{"formula": "orthorhombic BaFe2P4", "sg": "Fddd, no. 70", "xc": "PBE", "net spin moment [μB per atom]": 0.00}
{"formula": "NiAs-type CrSb", "sg": "P63/mmc", "xc": "LDA", "net spin moment [μB per atom]": 1.33}
{"formula": "orthorhombic KRb3Ni2O4", "sg": "Amm2, no. 38", "case": "+2.4% (001) biaxial strain, out-of-plane dimension fixed", "xc": "HSE06", "net spin moment [μB per atom]": 0.40}
{"formula": "monoclinic EuPt2B2", "sg": "C2/c, no. 15", "xc": "PBE+U", "net spin moment [μB per atom]": 1.40}
{"formula": "orthorhombic Sr2RhO2S2", "sg": "Imm2, no. 44", "case": "-0.75% [001] uniaxial strain", "xc": "PBE", "net spin moment [μB per atom]": 0.12}
{"formula": "hexagonal CoCu", "sg": "P6_3/mmc, no. 194", "xc": "PBEsol", "net spin moment [μB per atom]": 0.75}
{"formula": "hexagonal Co5Pt2SiGe3", "sg": "P-6m2, no. 187", "case": "at 6 gigapascals", "xc": "r2SCAN", "net spin moment [μB per atom]": 0.56}
{"formula": "rhombohedral MnCdSn2O6", "sg": "R3, no. 146", "xc": "PBEsol", "net spin moment [μB per atom]": 0.50}